Calculated properties

Within r2SCAN ΔSCF on r2SCAN+rVV10 geometries, a surface Zn atom (bonded to 2 F and O, and to F of the adsorbate; 1.1 Å below the adsorbate-free surface's top heavy atom) beside reacted F2 (split into 2 × F (on Zn)) on fluorinated wurtzite ZnO(10-10), with 11.9 F per nm² (coverage 0.75 per nm²) (remark: its lab check passed, but had no case like this; the surface is metastable, as it has a lower form; other products may be lower) is found to have a Zn 2p3/2 relative binding energy (substrate line set to zero) of 1.07 eV, an initial-state part of BE(Zn 2p3/2) − BE(substrate Zn 2p3/2) of 0.13 eV and a core-hole screening contribution to the Zn 2p3/2 BE shift relative to the substrate signal of 0.94 eV.

Within DFT-HSE06, an O vacancy with two H 3.8 and 4.0 Å away (charge +1; as unbonded H and H on metal; the missing O was bonded to 3 Ga; the metals nearest to the vacant site are Ga at 1.7 Å, Ga at 2.1 Å, Ga at 2.5 Å, Ga at 3.0 Å and Ga at 3.4 Å) in amorphous Ga-Zn oxide (Ga:Zn = 5:1) (remark: not checked against measurements; a learned potential made the glass) is found to have an E(q) − [E(q+1) + E(q−1)]/2 (positive means charge state q is never stable) of 2.26 eV.

An O atom (bonded to 1 In and 2 Ga; 2.60 Å from the defect) at an O vacancy (charge +2; the missing O was bonded to 3 In and 1 Ga; nearest metals In at 2.4 Å, In at 2.4 Å, In at 2.5 Å, Ga at 2.6 Å and Ga at 2.6 Å) in amorphous oxide with a metal composition of In:Ga:Zn = 2:3:1 was studied in HSE06 on r2SCAN geometries (remark: such values missed their lab check; a learned potential made the glass; includes a lasting rearrangement of the glass), where its oxygen-17 quadrupolar coupling C_Q equals 5.78 MHz.

the product complex of the gas-phase ligand exchange In(CH3)3 + Al(N(CH3)2)3 → In(N(CH3)2)(CH3)2 + Al(N(CH3)2)2(CH3) (in the singlet electronic state) was studied in ωB97X-D3(BJ), where its S_rel (298 K, 1 bar, separated reactants as zero) equals -219.0 J/(mol K), its In···N separation in the additional bonding contact between the reactants equals 2.23 Å, its In-N MBO (additional reactant–reactant bond) equals 0.37 and its sum of Hirshfeld atomic charges Σq over the fragment from reactant 1 equals -0.07 e.

Within DFT-HSE06, B on Si's site next to Be on Si's site in 4H-SiC in P63mc (in its lowest form at each charge) (remark: not checked against measurements) is found to have a (0/-1) charge transition level above the VBM at -1.5% hydrostatic volume change of 0.301 eV, a (0/-1) charge transition level above the VBM at +1.5% hydrostatic volume change of 0.299 eV, a CTL (0/-1) referenced to the valence band edge, -2% in-plane biaxial strain on (001) of 0.304 eV, a CTL (0/-1) referenced to the valence band edge, +2% in-plane biaxial strain on (001) of 0.180 eV, a (0/-1) charge transition level above the VBM at -1% strain under uniaxial stress along [100], most favorable defect orientation of 0.252 eV and a (0/-1) charge transition level above the VBM at +1% strain under uniaxial stress along [100], most favorable defect orientation of 0.271 eV.

Within PBE0-D3(BJ)/SMD//B3LYP-D4, Ge-Si bond oxidation by H2O2 + HF in water (SiGe, cluster model GeH3-SiH3) (multi-step oxidation pathway, 3 extra explicit waters, 1 mol L⁻¹ pre-associated etchant) (remark: this method missed its lab check; ωB97M-V's barriers for Ge and SiGe are far above those from measured etch rates) is found to have an activation free energy at 25 °C (largest rise from the reactants or any earlier minimum) of 113.6 kJ/mol and a per-bond log10 TST rate (rate in s⁻¹) for 1 M preassociated etchant at T = 25 °C of -7.1.

GaP in F-43m (under (111)[11-2] shear, all other stress components relaxed) was studied in DFT-r2SCAN, where its strain normal to the shear plane at 1.4% shear strain equals 0.0 %, its strain normal to the shear plane at 3.5% shear strain equals 0.0 %, its strain normal to the shear plane at 7% shear strain equals 0.1 %, its strain normal to the shear plane at 10.5% shear strain equals 0.1 %, its strain normal to the shear plane at 14% shear strain equals 0.1 % and its strain normal to the shear plane at 17.5% shear strain equals 0.2 %.

The etch step (*Ge)(*Si)(*SiH)Ge(OH) + H2O(g) → (*Si)(*SiH)Ge(OH)2 + *GeH (H2O breaking the Ge-Ge back bond) on Si0.5Ge0.5(100)-2×1 with one H saturating the dangling bond of each dimer atom (bond cleavage at the Ge initially bound to O (1.81 Å), Si (2.40 Å), Si (2.47 Å) and Ge (2.45 Å), the broken bond being 2.45 Å long, 1.22 nm² cell) was studied in RPBE//r2SCAN+rVV10 (remark: r2SCAN+rVV10 missed its lab check on barriers; one random arrangement of the alloy), where its ΔE‡ relative to the adsorbed reactants equals 1.82 eV, its transition-state energy minus the sum of the isolated reactant energies equals 1.75 eV and its energy barrier for the reverse reaction equals 0.74 eV.

Within RPBE//r2SCAN+rVV10, the reaction H(g) → H(surface) on H-covered NbN(100) at a coverage of 20.6 H atoms/nm², starting from the clean surface (in-plane supercell area: 0.78 nm2) (remark: not checked against measurements; a rebuilt layer, which a real surface needn't reach) is found to have a ΔEr averaged over coverage from 0 to this value of -2.33 eV.

Within optB86b-vdW on r2SCAN geometries, an interstitial Ir atom in CoSi2 in Fm-3m (remark: not checked against measurements; it pushes an atom of Co off its site) is found to have an Ir defect formation energy (reference: elemental bulk Ir) of -0.50 eV.

ZrO2:(Sc,V) in the polar Pca2₁ phase, on 3.12% and 3.12% of cation sites respectively (stress-free, single Zr30ScVO64 special quasirandom structure, collective polarization reversal through the Pbcm intermediate with oxygen crossing the cation planes) was studied in DFT (LDA) (remark: not checked against measurements), where its energy barrier for polarization reversal equals 121.5 meV per formula unit, its end-point energy difference of the switching path (final minus initial) at fixed dopant arrangement equals -0.8 meV per formula unit and its Psp (half the switching charge along c) equals 69.9 μC/cm2.

The band of the symmetric C-H stretch of CH2 bonded to two C (2 modes per cell) at the reacting site after the step O-H* + SiMe3(NC4H8) → O-SiMe2(NC4H8)* + CH4 on hydroxylated (101) face of α-cristobalite SiO2 with 4.9 OH nm⁻² present as single silanols (slab model with a cell area of 1.6 nm²) was studied in DFT-PBEsol (remark: not checked against measurements; the product may have lower forms), where its IR band intensity per simulation cell (electric field along the surface normal) equals 4.9 km/mol.

the gas-phase protolysis ZrCl3F + HF → ZrCl2F2 + HCl was studied in transition-state theory with Eckart tunneling on ωB97M-V//ωB97X-D3(BJ) (remark: this method missed its lab check on rates), where its log10 k at 100 °C (high-pressure limit, k in cm³ molecule⁻¹ s⁻¹) equals -12.8, its log10 k at 200 °C (high-pressure limit, k in cm³ molecule⁻¹ s⁻¹) equals -12.8, its log10 k at 300 °C (high-pressure limit, k in cm³ molecule⁻¹ s⁻¹) equals -12.8 and its log10 k at 400 °C (high-pressure limit, k in cm³ molecule⁻¹ s⁻¹) equals -12.8.

A surface F atom (bonded to Ga, and to Mo of the adsorbate; level with the adsorbate-free surface's top heavy atom) beside reacted MoO2Cl2 (turned into Cl2FMoO2 (with F from the slab, on F and Ga)) on GaN(10-10), with one F on each top Ga and one H on each top N (coverage 1.01 × 10¹⁴ cm⁻²) was studied in r2SCAN ΔSCF on r2SCAN+rVV10 geometries (remark: its lab check passed, but had no case like this; other products may be lower), where its F 1s core ionization energy (relative to the vacuum level of the surface with no adsorbate, calibrated using one experimental peak) equals 691.09 eV.

Cleavage on the (110) plane of BeSe in F-43m (cut between atomic planes 1.83 Å apart, with Be and Se outermost on both sides) was studied in DFT-r2SCAN (remark: on a k-mesh that may miss the band edges), where its calculated band gap at a rigid opening of 1.05 Å equals 2.99 eV, its calculated band gap at a rigid opening of 1.4 Å equals 2.99 eV, its calculated band gap at a rigid opening of 1.9 Å equals 3.02 eV, its calculated band gap at a rigid opening of 2.6 Å equals 2.98 eV and its calculated band gap at a rigid opening of 3.6 Å equals 2.93 eV.

An In atom (bonded to 6 O; 3.01 Å from the defect) at an O vacancy with one H 2.3 Å away (charge -1; as H on metal; the missing O was bonded to 4 In; the metals nearest to the vacant site are Ga at 1.6 Å, In at 2.2 Å, In at 2.3 Å, In at 2.6 Å and In at 3.7 Å) in amorphous In-Ga-O with In:Ga = 3:1 was studied in DFT-r2SCAN (remark: not checked against measurements; a learned potential made the glass; it may ionize in a larger cell; metals trap two of the electrons, and in HSE06 such forms are almost never as stable as charge +1; without the cell's charged background, about 0.2 eV higher per unit of positive charge; with the core hole its sign may differ), where its initial-state In 1s core-level binding energy shift relative to the In average in the defect-free film equals -0.16 eV and its In 1s binding energy shift without final-state effects, relative to the same atom in the absence of the defect equals -0.28 eV.

Within HISS, an N dangling bond (backed by two Si) with added F near the interface of Si3N4 on the polar faces of GaN (5.4 Å into amorphous Si3N4 from interface 1 (Ga face, (0001), of GaN)) (remark: one site in one model; the site was built around H, so may be tight; a lower structure may be missing; a nearby site is lower; a lower state of another sort isn't counted; not checked against measurements) is found to have a dissociation energy for release of a free F atom, defect charge q = 0 in both initial and final states of 1.88 eV and an Eb vs. free F atom (EF = EV of GaN, positive when bound) of -0.03 eV.

Within PBEsol ΔSCF on HSE06 geometries, a C atom (bonded to 1 H at 1.09 Å, 1 C at 1.70 Å and 2 Si at 1.86 to 1.87 Å; 3.8 Å from the defect's centre; 0.1 Å into the amorphous SiO2 from the interface at the Si face (0001) of 4H-SiC) at an O vacancy (charge +2; 2.7 Å into the amorphous SiO2 from the interface at the Si face (0001) of 4H-SiC) in a stack of SiO2/4H-SiC structure with polar interfaces (remark: atoms' shifts narrowly missed their lab check; one small model of the interface; a final state kept from drawing electrons into an empty level; includes this model's interface dipole; not converged with the cell's size) is found to have a ΔEB(C 1s) relative to the mean EB inside the 4H-SiC without the defect of 2.54 eV and a carbon 1s chemical shift excluding final-state screening, referred to the average photoemission line inside the defect-free SiC (4H polytype) of 2.68 eV.

Within DFT-r2SCAN, an interstitial H atom paired with Y replacing Sn in alpha-SnO in P4/nmm (net charge 0 e) is found to have an O Bader charge (mean of 4 atoms, 2.9 Å from defect centre) of -1.35 e, a Sn Bader charge (mean of 4 atoms, 3.1 Å from defect centre) of 1.31 e, an O Bader charge (mean of 4 atoms, 3.5 Å from defect centre) of -1.31 e, a net Bader charge of one tin atom located 4.1 Å from the centre of the defect of 1.32 e and a net Bader charge of one tin atom located 4.2 Å from the centre of the defect of 1.32 e.

Within RPBE//rev-vdW-DF2, SiH3(ads) on Si-terminated t-WSi2(112) (O precoverage = 14.5 nm⁻²) (periodic surface cell of 1.24 square nanometres) (remark: the same calculation in rev-vdW-DF2 missed its lab check on clean surfaces; the surface itself rearranges; an adsorbed state may be short-lived; the layer has a lower arrangement that the search missed; may include a further rebuilding of the surface) is found to have a ΔΔE_ads vs. clean surface (positive = weaker binding) of 1.20 eV.

gaseous Cu(acac)2 (name: bis(acetylacetonato)copper) was studied in binary-encounter-Bethe (BEB) theory on G0W0 levels//ωB97X-D3(BJ) (remark: not checked against measurements), where its total ionization cross section at an incident electron energy of 70 eV equals 34.1 Å², its total ionization cross section at an incident electron energy of 100 eV equals 34.2 Å², its total ionization cross section at an incident electron energy of 200 eV equals 28.8 Å², its total ionization cross section at an incident electron energy of 500 eV equals 17.9 Å² and its total ionization cross section at an incident electron energy of 1000 eV equals 11.1 Å².

Within RPBE on rescaled r2SCAN geometries, a self-supporting film (orientation (11-20), thickness 0.64 nm) of Al3Ir in P63/mmc (3-monolayer film, J ∥ [1-100], 300 K) (remark: not checked against measurements) is found to have a width-normalised ballistic conductance for a chemical potential shift of -0.2 eV of 4.14 G₀/nm, a width-normalised ballistic conductance for a chemical potential shift of -0.1 eV of 4.56 G₀/nm, a width-normalised ballistic conductance for a chemical potential shift of +0.1 eV of 4.11 G₀/nm and a width-normalised ballistic conductance for a chemical potential shift of +0.2 eV of 3.87 G₀/nm.

Zr replacing Al paired with Mg replacing Al in wurtzite AlN in P63mc (charge +1, spin 1/2, about Cs symmetry, nucleus: N with 4 Al at 1.89 Å, 2.89 Å from the atom with the most spin, mean of 2 alike) was studied in PBEsol on HSE06 geometries, where its ¹⁴N isotropic hyperfine coupling constant equals 1.50 MHz, its dipolar hyperfine coupling T of ¹⁴N (A∥ = A_iso + 2T) equals 3.27 MHz, its ¹⁴N NQCC equals 0.40 MHz and its net unpaired spin inside the atomic Voronoi polyhedron equals 0.063 electrons.

A C dangling bond (backed by three Si) with added F (charge 0; 0.4 Å into the 4H-SiC from the interface at the C face (000-1) of 4H-SiC; nearest its centre are C at 0.7 Å, F at 0.7 Å and Si at 2.1 Å) in a stack of Al2O3 film on (0001)-oriented 4H-SiC was studied in PBEsol on HSE06 geometries (remark: atoms' shifts narrowly missed their lab check; one small model of the interface; includes a wider rearrangement of the stack), where its O 1s ΔBE due to the defect (initial state, single atom, r = 2.9 Å from the defect centre) equals 0.24 eV, its C 1s ΔBE due to the defect (initial state, single atom, r = 2.9 Å from the defect centre) equals 0.14 eV, its C 1s ΔBE due to the defect (initial state, single atom, r = 3.0 Å from the defect centre) equals 0.12 eV, its O 1s ΔBE due to the defect (initial state, single atom, r = 3.0 Å from the defect centre) equals 0.09 eV, its O 1s ΔBE due to the defect (initial state, single atom, r = 3.1 Å from the defect centre) equals 0.19 eV and its Al 2p ΔBE due to the defect (initial state, single atom, r = 3.1 Å from the defect centre) equals -0.04 eV.

RhAl in Pm-3m (under [110] uniaxial tensile stress) was studied in DFT-r2SCAN, where its relative change in volume ΔV/V0 under 1% tensile strain equals 0.5 %, its relative change in volume ΔV/V0 under 2.5% tensile strain equals 1.3 %, its relative change in volume ΔV/V0 under 5% tensile strain equals 2.7 % and its relative change in volume ΔV/V0 under 7.5% tensile strain equals 4.2 %.

Within optB86b-vdW on r2SCAN geometries, vacancy-assisted Os migration in Mo in Im-3m (replacing molybdenum, with a molybdenum-site vacancy as its partner) (remark: not checked against measurements) is found to have an activation energy for migration in three dimensions of 1.16 eV, a peak energy of the highest impurity–vacancy exchange step, measured from the most strongly bound impurity–vacancy pair of 1.16 eV and a binding energy of the solute–vacancy pair (positive values mean binding) of 0.35 eV.

gaseous Al(CF3)2 (name: bis(trifluoromethyl)aluminium) was studied in binary-encounter-Bethe (BEB) theory on G0W0 levels//ωB97X-D3(BJ) (remark: this method missed its lab check), where its peak electron-impact total ionization cross section (TICS) equals 12.8 Å².

An In atom (bonded to 5 O at 2.05 to 2.24 Å) in amorphous In-Ga-Zn oxide (In:Ga:Zn = 10:1:1) (defect-free, quenched sample 7) was studied in r2SCAN with semicore states (remark: such values missed their lab check, which had only other elements; a learned potential made the glass), where its ¹¹⁵In nuclear quadrupole coupling constant (C_Q) equals -165 MHz.

Within r2SCAN ΔSCF on HSE06 geometries, an N atom (bonded to 4 Si at 1.69 to 1.85 Å; 4.3 Å from the defect's centre; 3.4 Å into the amorphous Si3N4 from the interface at the N face (000-1) of Al0.25Ga0.75N) at an N vacancy (charge +3; 0.8 Å into the Al0.25Ga0.75N from the interface at the N face (000-1) of Al0.25Ga0.75N) in a stack of Al0.25Ga0.75N with Si3N4 films on its polar faces (remark: atoms' shifts narrowly missed their lab check; one small model of the interface; includes this model's interface dipole) is found to have a ΔEB(N 1s) with respect to the mean EB inside the Al0.25Ga0.75N without the defect of 1.84 eV.

SiF3CH3* on Pt(111) was studied in optB88-vdW//rev-vdW-DF2 (remark: the same calculation in rev-vdW-DF2 missed its lab check on binding energies), where its Gibbs free energy change on adsorption (harmonic) at 200 °C and 10 Pa equals 0.72 eV, its Gibbs free energy change on adsorption (harmonic) at 300 °C and 10 Pa equals 0.94 eV and its Gibbs free energy change on adsorption (harmonic) at 400 °C and 10 Pa equals 1.16 eV.

the gas-phase oxidative addition of NH3 to Ru(CH2CHCH2)2 to form RuH(CH2CHCH2)2(NH2) was studied in ωB97X-D3(BJ), where its nitrogen–hydrogen distance across the broken bond in the product equals 2.65 Å, its MBO(N···H) for the cleaved bond in the product equals 0.05, its d(Ru–N) of the new bond in the product equals 1.94 Å, its MBO of the newly formed Ru–N bond in the product equals 0.96, its d(Ru–H) of the new bond in the product equals 1.54 Å and its MBO of the newly formed Ru–H bond in the product equals 0.91.

Ti replacing Hf paired with Sc replacing Hf in monoclinic HfO2 (charge 0, spin 1/2, about C1 symmetry, nucleus: Sc with 7 O at 2.12 to 2.32 Å, part of the defect, 2.19 Å from the atom with the most spin) was studied in PBEsol on HSE06 geometries (remark: not checked against measurements; a lower, rearranged state exists), where its ⁴⁵Sc quadrupolar coupling constant CQ equals 13.9 MHz.